DFT results

BEEF-vdW run on Li2MgCl4 (Cmmm), Ca dopant on a Mg site, 1 in 4 (remark: doubtful: it includes the strain energy of another functional's geometry) finished: substitution energy = -1.28 eV